DFT (r2SCAN) gives non-crystalline Si–C–N–H (53 at.% Si, 30 at.% C, 7 at.% N and 10 at.% H, ρ = 2.502 g/cm³) (remark: a learned potential made the glass) an εs of 12.451.